1. OsAl (space group Pm-3m), W migration by the vacancy mechanism, on Al's site, paired with a vacancy of Al: r2SCAN meta-GGA (remark: not checked against measurements; activation energies built on it missed their lab check) E<sub>m</sub> (3D) 5.72 eV, highest saddle-point energy for solute jumps, relative to the most stable solute–vacancy pair 5.72 eV
2. diffusion of the interstitial O in bulk CoSi2: r2SCAN+rVV10 (remark: the same calculation in r2SCAN missed its lab check) diffusion barrier 1.14 eV
3. tantalum(III) nitride (space group P-62m), vacancy-assisted Re migration, on Ta's site, paired with a vacancy of Ta: r2SCAN meta-GGA (remark: not checked against measurements; activation energies built on it missed their lab check) migration barrier E<sub>m</sub> (∥ [001]) 4.06 eV, upper bound on the migration barrier within the (001) plane 5.47 eV, upper bound on the migration barrier for three-dimensional diffusion 6.02 eV, highest saddle-point energy for solute jumps, relative to the most stable solute–vacancy pair 3.03 eV
4. titanium monosilicide (space group Pnma), Ga diffusing interstitially, axes b < c < a: RPBE on r2SCAN geometries (remark: not checked against measurements) migration barrier E<sub>m</sub> (∥ [010]) 1.93 eV, E<sub>m</sub> (3D) 2.02 eV, dissolution energy of Ga at the rate-limiting saddle point (reference: bulk gallium) 5.89 eV, E<sub>int</sub> − E<sub>min</sub>, with E<sub>int</sub> for the true interstitial and E<sub>min</sub> for the lowest-energy form, on a host site 0.31 eV, interstitial migration energy E<sub>m</sub> along a path that never takes a substitutional site 1.62 eV
5. tungsten hemicarbide (space group P-31m), Pd diffusing interstitially: r2SCAN meta-GGA (remark: not checked against measurements) barrier to migration parallel to the (001) plane 1.74 eV, E<sub>m</sub> (3D) 3.09 eV, dissolution energy of Pd at the rate-limiting saddle point (reference: bulk palladium) 5.92 eV
6. Cu2O (space group Pn-3m), Pd migration by the interstitial mechanism, path: the lowest for long-range travel, charge 0: r2SCAN meta-GGA (remark: not checked against measurements) activation energy for migration 0.33 eV
7. pentatitanium trisilicide (space group P6<sub>3</sub>/mcm), vanadium diffusing interstitially: PBEsol on r2SCAN geometries (remark: not checked against measurements) migration barrier E<sub>m</sub> (∥ [001]) 0.40 eV, E<sub>m</sub> (3D) 2.20 eV, dissolution energy of V at the rate-limiting saddle point (reference: bulk vanadium) 2.77 eV
8. diffusion of the pair of substitutional S and a vacancy on Ti sites in bulk C54 TiSi2: r2SCAN meta-GGA (remark: not checked against measurements; the defect's lowest form includes an antisite, and might come apart; a path might leave an antisite behind) diffusion barrier 2.73 eV
9. diffusion of the pair of substitutional S and a vacancy on Ni sites in bulk MnP-type NiSi: r2SCAN meta-GGA (remark: not checked against measurements) diffusion barrier 2.14 eV
10. cubic indium monophosphide (space group F-43m), diffusion of the Y<sub>In</sub>-Va<sub>In</sub> complex, path: the lowest for long-range travel, charge -3: r2SCAN meta-GGA activation energy for migration 1.75 eV
11. gold dialuminide (space group Fm-3m), vacancy-assisted Pd migration, on Al's site, paired with a vacancy of Al: PBEsol on r2SCAN geometries (remark: not checked against measurements; activation energies built on it missed their lab check) E<sub>m</sub> (3D) 1.25 eV, highest saddle-point energy for solute jumps, relative to the most stable solute–vacancy pair 1.25 eV
12. Ni2Si (space group Pnma), Ta migration by the interstitial mechanism, axes b < a < c: optB86b-vdW on r2SCAN geometries (remark: not checked against measurements; the whole cell distorts, so it may depend on the cell's size) migration barrier E<sub>m</sub> (∥ [010]) 1.65 eV, E<sub>m</sub> (3D) 2.24 eV, dissolution energy of Ta at the rate-limiting saddle point (reference: bulk tantalum) 5.23 eV
13. rhodium aluminide (space group Pm-3m), vacancy-assisted Ca migration, on Al's site, paired with a vacancy of Al: RPBE on r2SCAN geometries (remark: not checked against measurements; an upper bound; activation energies built on it missed their lab check) E<sub>m</sub> (3D) 1.78 eV, highest saddle-point energy for solute jumps, relative to the most stable solute–vacancy pair 1.23 eV
14. diffusion of the B interstitial or interstitialcy along the Σ5 (210)[001] symmetric tilt grain boundary in diamond-cubic Si, charge +1: HSE06 hybrid DFT (remark: not checked against measurements; no finite-size charge correction) ΔE<sub>m</sub> ([001]) 1.00 eV, ΔE<sub>m</sub> ([1-20]) 1.11 eV, excess migration barrier over bulk for the easiest direction 0.24 eV
15. zirconium(IV) carbide (space group Fm-3m), vacancy-assisted Ir migration, on C's site, paired with a vacancy of C: RPBE on r2SCAN geometries (remark: not checked against measurements; activation energies built on it missed their lab check) E<sub>m</sub> (3D) 2.45 eV, highest saddle-point energy for solute jumps, relative to the most stable solute–vacancy pair 1.00 eV
16. ZrN (space group Fm-3m), Re migration by the interstitial mechanism: PBEsol on r2SCAN geometries (remark: not checked against measurements) E<sub>m</sub> (3D) 1.35 eV, dissolution energy of Re at the rate-limiting saddle point (reference: bulk rhenium) 11.57 eV
17. Ti<sub>2</sub>AlN (space group P6<sub>3</sub>/mmc), Os diffusing interstitially: r2SCAN meta-GGA (remark: not checked against measurements) barrier to migration parallel to the (001) plane 0.64 eV, dissolution energy of Os at the rate-limiting saddle point (reference: bulk osmium) 2.45 eV
18. C-type scandium sesquioxide, C diffusing interstitially, path: the lowest for long-range travel, charge -2: GGA-PBEsol (remark: not checked against measurements) activation energy for migration 1.88 eV
19. diffusion of the interstitial C along the coincidence interface of tetragonal MoSi2(110) with Ti-terminated TiN(111), matched at 4:9 surface cells, rotated by 0.1°, TiN strained by 0.9% and 0.6%: GGA-PBEsol (remark: the same calculation in r2SCAN missed its lab check; an idealized interface) ΔE<sub>m</sub> ([-111]) 2.09 eV, migration barrier in the plane, perpendicular to [-111] 2.09 eV, excess migration barrier over bulk for the easiest direction 1.69 eV, migration barrier in the easiest direction minus the bulk's, plus the segregation energy -1.77 eV
20. tungsten silicide (space group I4/mmm), Va<sub>Si</sub> defect: GGA-PBEsol (remark: the same calculation in r2SCAN missed its lab check on diffusion in compounds) activation energy for migration within the ab plane 0.67 eV, E<sub>m</sub> along c 1.20 eV
21. hafnium(III) nitride (space group Fm-3m), vacancy-assisted Bi migration, on Hf's site, paired with a vacancy of Hf: PBEsol on r2SCAN geometries (remark: not checked against measurements; activation energies built on it missed their lab check) E<sub>m</sub> (3D) 4.83 eV, highest saddle-point energy for solute jumps, relative to the most stable solute–vacancy pair 2.11 eV
22. Nb<sub>4</sub>N<sub>3</sub> (space group I4/mmm), vacancy-assisted Ca migration, on Nb's site, paired with a vacancy of Nb: r2SCAN meta-GGA (remark: not checked against measurements; activation energies built on it missed their lab check) barrier to migration parallel to the (001) plane 3.55 eV, upper bound on the migration barrier for three-dimensional diffusion 4.71 eV, highest saddle-point energy for solute jumps, relative to the most stable solute–vacancy pair 3.35 eV
23. titanium diboride (space group P6/mmm), vacancy-assisted Li migration, on Ti's site, paired with a vacancy of Ti: PBEsol on r2SCAN geometries (remark: not checked against measurements; activation energies built on it missed their lab check) barrier to migration parallel to the (001) plane 5.11 eV, upper bound on the migration barrier for three-dimensional diffusion 8.66 eV, highest saddle-point energy for solute jumps, relative to the most stable solute–vacancy pair 1.70 eV
24. IrAl (space group Pm-3m), Ag migration by the vacancy mechanism, on Al's site, paired with a vacancy of Al: RPBE on r2SCAN geometries (remark: not checked against measurements; activation energies built on it missed their lab check) E<sub>m</sub> (3D) 2.33 eV, highest saddle-point energy for solute jumps, relative to the most stable solute–vacancy pair 2.33 eV